{"formula": "Mg2Zn5S6Se", "sg": "R3m", "xc": "DFT-PBE", "volume [Å³ per atom]": 21.5}